Computed values

* acetic acid adsorbed on α-cristobalite SiO2(101) with 4.9 Cl per nm², associative (non-dissociative) adsorption at 0.61 nm⁻²: RPBE-D3//r²SCAN+rVV10 (remark: not checked against measurements) adsorption energy (negative if bound) -0.29 eV
* cyclo[CH2CH2CH2CH2CHCH] adsorbed on Al/Ru-terminated RuAl(110): r²SCAN+rVV10//rev-vdW-DF2 (remark: the same calculation in rev-vdW-DF2 missed its lab check; the slab's lower magnetic state isn't used) adsorption energy (negative if bound) -1.41 eV, formation energy (against CH4(g) and H2(g)) 4.50 eV
* AlHCl2 on η2-CuAl(001) with mixed Al/Cu termination (cell axes ordered b < c < a): rev-vdW-DF2 (remark: this method missed its lab check) adsorption energy (negative if bound) -2.09 eV, formation energy (against Al(s), HCl(g) and H2(g)) -3.76 eV
* WCl5 adsorbed on Ge(100)-(2×1), with one H on each dimer atom, coverage 0.78 per nm², intact: HSE06-D3//r²SCAN+rVV10 (remark: not checked against measurements) adsorption energy (negative if bound) -1.19 eV
* Ni(dmap)2 adsorbed on Ni/Si-terminated NiSi(111) precovered with 13.0 Si per nm², 1.54 nm² cell, dmap: 1-dimethylamino-2-propoxide: rev-vdW-DF2 (remark: this method missed its lab check on clean surfaces; the search may have missed a lower arrangement of the layer) adsorption energy (negative if bound) -1.75 eV
* Al(C2H5)3* on Al-terminated D0₂₃ (tI16) ZrAl3(110): RPBE//rev-vdW-DF2 (remark: the same calculation in rev-vdW-DF2 missed its lab check; some starts fell apart, so it may be short-lived) adsorption energy (negative if bound) -0.04 eV, formation energy (against Al(s), CH4(g) and H2(g)) 4.92 eV
* ZnEt2 adsorbed on bare tetragonal SrTiO3(001), TiO2-ended, associative (non-dissociative) adsorption at 0.83 nm⁻²: ωB97M-V//r²SCAN+rVV10 (remark: not checked against measurements; the real surface's reconstruction is left out; at best metastable, as a reacted form is lower in r2SCAN+rVV10) adsorption energy (negative if bound) -1.59 eV
* TaCl5 on a fluorinated rutile TiO2(110) slab with 5.2 terminal and 5.2 bridging F per square nanometre, associative (non-dissociative) adsorption at 0.87 nm⁻²: r²SCAN+rVV10 (remark: not checked against measurements; depends on the slab's thickness; the surface is metastable, as it has a lower form) adsorption energy (negative if bound) -0.74 eV
* cyclo[C(CHCH3)CHCHCHCH]/NiAl(100) adsorption system (Al-terminated surface): optB88-vdW//rev-vdW-DF2 (remark: the same calculation in rev-vdW-DF2 missed its lab check) adsorption energy (negative if bound) -3.36 eV, formation energy (against CH4(g) and H2(g)) 4.85 eV
* MoF6 adsorbed on Mo(110) already carrying 23.2 B adatoms per square nanometre, cell cross-section 1.12 nm^2: optB88-vdW//rev-vdW-DF2 (remark: the same calculation in rev-vdW-DF2 missed its lab check on clean surfaces) adsorption energy (negative if bound) -0.98 eV, change in adsorption energy from the clean surface (positive if weaker) 1.83 eV
* IrH(PF3)4 adsorbed on Ir(111) already carrying 3.7 N adatoms per square nanometre, cell cross-section 1.61 nm^2: r²SCAN+rVV10//rev-vdW-DF2 (remark: the same calculation in rev-vdW-DF2 missed its lab check on clean surfaces; an adsorbed state may be short-lived) adsorption energy (negative if bound) -0.99 eV, change in adsorption energy from the clean surface (positive if weaker) -0.03 eV
* SiH2Cl2 on clean InAs(110), associative (non-dissociative) adsorption at 0.64 nm⁻²: RPBE-D3//r²SCAN+rVV10 (remark: the same calculation in r2SCAN+rVV10 missed its lab check; at best metastable, as a reacted form is lower in r2SCAN+rVV10) adsorption energy (negative if bound) -0.40 eV
* ZrCp(NMe2)3 adsorbed on aminated monoclinic HfO2(001), with 3.8 bridging NH2 and 3.8 bridging OH per nm², associative (non-dissociative) adsorption at 0.95 nm⁻²: rev-vdW-DF2//r²SCAN+rVV10 (remark: not checked against measurements; the surface is metastable, as it has a lower form) adsorption energy (negative if bound) -0.89 eV
* Rh(MeCp)(chd) adsorbed on Rh(100), chd: 1,3-cyclohexadiene: r²SCAN+rVV10//rev-vdW-DF2 (remark: the same calculation in rev-vdW-DF2 missed its lab check; an adsorbed state has a lower form, perhaps behind a barrier) adsorption energy (negative if bound) -2.19 eV, formation energy (against Rh(s), CH4(g) and H2(g)) 12.49 eV
* W(NtBu)2(NMe2)2 adsorbed on bare β-Si3N4(0001), associative (non-dissociative) adsorption at 0.67 nm⁻²: HSE06-D3//r²SCAN+rVV10 (remark: not checked against measurements; partly dissociated, with a bond stretched by over 18%; the surface is metastable, as it has a lower form) adsorption energy (negative if bound) -5.99 eV
* SiMe3Cl adsorbed on fluorinated bixbyite In2O3(111), with 10.1 F per nm², coverage 0.56 per nm², intact: rev-vdW-DF2//r²SCAN+rVV10 (remark: not checked against measurements; one of several forms of this termination; at best metastable, as a reacted form is lower in r2SCAN+rVV10) adsorption energy (negative if bound) -0.75 eV
* Cl adatom added to Al/Co-terminated CoAl(110) precovered with Cl at 7.7 nm⁻², cell cross-section 0.91 nm^2: rev-vdW-DF2 (remark: this method missed its lab check on clean surfaces) adsorption energy (negative if bound) -3.18 eV, change in adsorption energy from the clean surface (positive if weaker) 0.64 eV
* CoCl2 adsorbed on Co/Si-terminated CoSi(100) precovered with 6.8 CH3 per nm², 1.17 nm² cell: r²SCAN+rVV10//rev-vdW-DF2 (remark: the same calculation in rev-vdW-DF2 missed its lab check on clean surfaces; the layer rearranges into a higher form than its reference, and a lower one may exist; the slab's lower magnetic state isn't used) adsorption energy (negative if bound) -1.99 eV, change in adsorption energy from the clean surface (positive if weaker) 1.45 eV
* HNMe2 adsorbed on Si(100)-(2×1), with one Br on each dimer atom, associative (non-dissociative) adsorption at 0.85 nm⁻²: HSE06-D3//r²SCAN+rVV10 (remark: not checked against measurements) adsorption energy (negative if bound) -0.31 eV
* SiH3CH3 on CO-covered, Si-terminated NiSi2(111) (CO coverage 7.8 nm⁻²), cell cross-section 1.15 nm^2: optB88-vdW//rev-vdW-DF2 (remark: the same calculation in rev-vdW-DF2 missed its lab check on clean surfaces; an adsorbed state may be short-lived; the layer has a lower arrangement that the search missed; the layer is metastable) adsorption energy (negative if bound) -0.52 eV, change in adsorption energy from the clean surface (positive if weaker) -0.18 eV
* TiBr4 adsorbed on Al-terminated γ-TiAl(110) precovered with 6.6 C2H5 per nm², cell cross-section 1.37 nm^2: optB88-vdW//rev-vdW-DF2 (remark: the same calculation in rev-vdW-DF2 missed its lab check on clean surfaces; the surface itself rearranges; the program warned about an electronic state; may include a further rebuilding of the surface) adsorption energy (negative if bound) -0.79 eV
* Si3H8 on CH3-covered, Si-terminated NbSi2(10-12) (CH3 coverage 7.8 nm⁻²), cell cross-section 1.53 nm^2: RPBE//rev-vdW-DF2 (remark: the same calculation in rev-vdW-DF2 missed its lab check on clean surfaces; the surface itself rearranges; it may split as it lands; may include a further rebuilding of the surface) adsorption energy (negative if bound) 0.16 eV
* ZrCp(NMe2)3 adsorbed on bare hexagonal La2O3(0001), associative (non-dissociative) adsorption at 0.83 nm⁻²: r²SCAN+rVV10 (remark: not checked against measurements) adsorption energy (negative if bound) -2.36 eV
* SiMe3Cl adsorbed on hydroxylated MgO(111), with 13.1 bridging OH per nm², coverage 1.09 per nm², intact: HSE06-D3//r²SCAN+rVV10 (remark: not checked against measurements) adsorption energy (negative if bound) -0.63 eV